First-principles data

Calculations on ordered WS0.75Se1.25 (space group Cm) (Cm-ordered, unlike-pair fraction 40%) with PBE (remark: doubtful: it includes the strain energy of another functional's geometry) yield a total energy minus that of the Cm configuration in which 50% of pairs are unlike of 3.276 meV per atom. With PBEsol+D3(BJ), we obtain for ordered Ga0.5Al0.5N (space group Cm) (Cm-ordered, unlike-pair fraction 44%) (remark: doubtful: it includes the strain energy of another functional's geometry) a total energy minus that of the Cm configuration in which 50% of pairs are unlike of 1.314 meV per atom.